Calculated properties

the reaction CN* → C* + N* on Rh(111) precovered with 4.0 C per nm² (1.01 nm² cell) was studied in harmonic transition-state theory on RPBE//rev-vdW-DF2 (remark: the layer rearranges into a higher form than its reference, and a lower one may exist), where its log10 k_fwd (s⁻¹) at 200 °C equals -7.7, its log10 k_fwd (s⁻¹) at 300 °C equals -4.3 and its log10 k_fwd (s⁻¹) at 400 °C equals -1.9. The reaction H(surface) + 1/2 Cl2(g) → Cl(surface) + 1/2 H2(g) on Si0.5Ge0.5(100)-(2×1) with one H per dimer atom, after Cl substitution of 1.6 H per nm² (1.23 nm² cell) was studied in HSE06//r²SCAN+rVV10 (remark: r2SCAN+rVV10 missed its lab check on metals; one random arrangement of the alloy), where its integral reaction energy at this coverage, averaged from zero coverage equals -1.65 eV.